| Formula | Space group | Theory | Result |
|---|---|---|---|
| AlZnPt₂Ba | I4̄m2 | DFT-r2SCAN | number of electrons in occupied 5p states per Ba atom 6.0; occupied Ba 5p band center relative to the Fermi level -13.25 eV; number of electrons in occupied 5d states per Pt atom 9.3; occupied Pt 5d band center relative to the Fermi level -3.29 eV; number of electrons in occupied 3d states per Zn atom 10; occupied Zn 3d band center relative to the Fermi level -7.32 eV |
| WNb₄Si₃ | I4/mcm | DFT-r2SCAN | minimum Si–Si interatomic distance 2.53 Å; minimum W–W interatomic distance 2.53 Å; NN W–Si separation 2.60 Å; NN Nb–Si separation 2.65 Å |
| VFe₂S₄ | Cm | DFT-r2SCAN | dE_g/dP -32.2 meV/GPa; calculated band gap volume deformation potential 2.37 eV; calculated volume deformation potential of the minimum direct band gap 1.91 eV; logarithmic derivative of the magnetic moment with respect to volume 0.55; bulk modulus −V(∂P/∂V) 73.8 GPa |
| C₁₈H₁₆Cl₂N₂O₂ | P1̄ | r2SCAN+rVV10 | hole effective mass along [100] 2.8 m0 |
| GaIr₄Y₄ | C2/m | DFT-r2SCAN | cell volume per atom 21 A^3/atom |
| Os₄La₇C₉ | C2/m | DFT-r2SCAN | ρλ figure of merit along the worst transport axis 78.3 ×10⁻¹⁶ Ω m² |
| CuTl₂AsO₄ | P2₁ | DFT-r2SCAN | single-crystal elastic constant C46 1.0 GPa |
| GaBaON | Pca2₁ | r2SCAN + SOC | spin splitting ΔE_VB 0.00 meV; conduction band spin-splitting energy 0.00 meV; CB spin-splitting coefficient α 0.05 eV Å |